At the PET-MAD-S 1.6 (machine-learned potential) level, Tl2H2I3Br [Fmm2, no. 42] ((001) biaxial strain, ε = -1%) shows a lowest ω_opt(Γ) (< 0 if imaginary) of 19.97 cm^-1. At the r2SCAN meta-GGA level, LuBa2PO6 [Fm-3m, no. 225] (remark: doubtful) shows a hole conductivity effective mass (directional harmonic mean) of 1.866 mₑ.